DFT results

the gas-phase dissociative electron attachment e⁻ + SnCl2(NCMe) → SnCl(NCMe)⁻ (as loosely held pieces) + Cl (NCMe: acetonitrile) was studied in B2GP-PLYP-D3(BJ)//ωB97X-D3(BJ) (remark: not checked against measurements), where its thermochemical threshold Eth(0 K) equals 2.74 eV. Within PBE0-D3(BJ)//ωB97X-D3(BJ), the gas-phase reaction e + NClBr₂ → NBr₂ + Cl⁺ + 2e (remark: not checked against measurements) is found to have a thermochemical threshold Eth(0 K) of 14.49 eV. Within CCSD(T)//ωB97X-D3(BJ), the gas-phase DEA reaction SiF(NCO) + e⁻ → Si(NCO)⁻ + F (remark: not checked against measurements) is found to have a thermochemical threshold Eth(0 K) of 5.06 eV. Within PBE0-D3(BJ)//ωB97X-D3(BJ), the gas-phase reaction e + GeF₃Cl → GeF₂Cl + F⁺ + 2e (remark: not checked against measurements) is found to have a thermochemical threshold Eth(0 K) of 22.47 eV. the electron-induced dipolar dissociation of gaseous MoHCl₃ into Cl⁻ and MoHCl₂⁺ was studied in CCSD(T)//ωB97X-D3(BJ) (remark: not checked against measurements), where its thermochemical threshold Eth(0 K) equals 9.08 eV. Within r2SCAN-D4//ωB97X-D3(BJ), the gas-phase dissociative ionization e⁻ + Hf(MeCp)Me → HfMe⁺ + MeCp + 2 e⁻ (remark: not checked against measurements) is found to have a thermochemical threshold Eth(0 K) of 10.59 eV. Within CCSD(T)//ωB97X-D3(BJ), the gas-phase dissociative electron attachment e⁻ + SnH2(iPr) → SnH(iPr) + H⁻ (remark: not checked against measurements) is found to have a thermochemical threshold Eth(0 K) of 1.29 eV. Within B2GP-PLYP-D3(BJ)//ωB97X-D3(BJ), the gas-phase ion-pair formation e⁻ + SnMe3(OCH2CF3) → SnMe3⁺ + OCH2CF3⁻ + e⁻ (remark: not checked against measurements) is found to have a thermochemical threshold Eth(0 K) of 7.61 eV. the gas-phase reaction e + ZrH₂Cl → ZrH₂ + Cl⁺ + 2e was studied in CCSD(T)//ωB97X-D3(BJ) (remark: not checked against measurements; a structure keeps a stray imaginary mode), where its thermochemical threshold Eth(0 K) equals 18.30 eV. the gas-phase dissociative electron attachment e⁻ + RuCpEt(CO)2 → RuEt(CO)2 + Cp⁻ was studied in PBE0-D3(BJ)//ωB97X-D3(BJ) (remark: not checked against measurements), where its thermochemical threshold Eth(0 K) equals 1.91 eV. the fragmentation of an isolated RuH(CO)₂ molecule into RuH(CO)⁻ and CO upon electron attachment was studied in CCSD(T)//ωB97X-D3(BJ) (remark: not checked against measurements; a ground state's spin is unsure), where its thermochemical threshold Eth(0 K) equals 0.46 eV. the gas-phase dissociative ionization e⁻ + SiH2Et → SiHEt + H⁺ + 2 e⁻ was studied in r2SCAN-D4//ωB97X-D3(BJ) (remark: not checked against measurements), where its thermochemical threshold Eth(0 K) equals 16.70 eV.